PBEsol ΔSCF on r2SCAN+rVV10 geometries predicts that a C atom (in C12H33N4Ti; bonded to 2 H, N and C; C-N 1.46 Å, C-C 1.53 Å; one of 3 alike) of reacted Ti(NEtMe)4 (turned into C12H33N4Ti (with H from the slab, on O)) on hydroxylated α-cristobalite SiO2(101) (single silanols, 4.9 OH/nm²) (coverage = 0.61/nm2) (remark: not checked against measurements; other products may be lower) has a core-level C 1s binding-energy shift (relative to C bonded to 2 H, N and C in gaseous Ti(NEtMe)4) of 0.01 eV.
PBEsol ΔSCF on r2SCAN+rVV10 geometries predicts that a C atom (in CH3; bonded to 3 H, and to 3 Ru of the surface) of reacted HfCp2Me2 (split into C11H13Hf (on Ru) and CH3 (on Ru)) on uncovered (0001) face of ruthenium (coverage = 0.99/nm2) (remark: not checked against measurements; other products may be lower) has a core-level C 1s binding-energy shift (relative to C bonded to 3 H and Hf in gaseous HfCp2Me2, after adding the adsorbate-free surface's work function) of 0.98 eV.
PBEsol ΔSCF on r2SCAN+rVV10 geometries predicts that a C atom (in C3H9Si; bonded to 3 H and Si; one of 3 alike) of the adsorbed product of the step SiMe3(NMe2) → SiMe3* + NMe2* on bare m-HfO2(-111) surface (coverage = 0.76/nm2) (remark: not checked against measurements; the product may have lower forms) has a core-level C 1s binding-energy shift (relative to C bonded to 3 H and Si in gaseous SiMe3(NMe2)) of -0.27 eV.